With PET-MAD-S 1.6 (machine-learned potential), we obtain for intermetallic VAu3Cu2 [No. 123] (remark: not the ground state) a frequency of the lowest Γ-point optical mode (negative values denote imaginary frequencies) of 55.92 cm-1. Calculations on intermetallic V2WTi2 [No. 166] with PBEsol yield a frequency of the lowest Γ-point optical mode (negative values denote imaginary frequencies) of 142.3 cm-1, a ρab (phonon-limited, 300 K) of 44.05 μΩ-cm, a phonon-limited resistivity along the c axis at 300 K of 62.82 μΩ-cm, an electron-phonon coupling strength λ of 1.010 and an electron MFP at 300 K of 1.724 nm.